Calculated properties

## Zr8HfTiGa2 (space group I4/mmm)
r²SCAN+rVV10+SOC results
remark: doubtful: it includes the strain energy of another functional's geometry
energy of mixing from Zr4TiGa and Zr4HfGa in the P4/mmm structure: 1.749 meV/atom

## BaAl2O4 (space group Ama2), +2% biaxial strain in the (001) plane, other dimensions held
r2SCAN meta-GGA results
static dielectric constant: 13.1

## SrLaPt2Zn2 (space group P-3m1)
HSE06 hybrid DFT results
remark: without LO-TO splitting
highest zone-center phonon frequency: 185 cm-1

## La2MgSiO6 (space group R-3, #148)
r2SCAN meta-GGA results
remark: without LO-TO splitting
highest zone-center phonon frequency: 772 cm-1

## Hf2TiGeO8 (space group C222), on the lattice of Hf2SnGeO8
RS-DDH results
calculated smallest direct gap: 5.008 eV

## In4NSb3 (space group Cm, #8)
HISS results
calculated band gap: 0.00 eV

## MoWSiN (space group Pmm2, #25)
DFT (PBEsol) results
formation energy: -0.23 eV/atom

## GaTlCl2F4 (space group C2/m, #12)
DFT (PBEsol) results
volume: 16.7 Å³/atom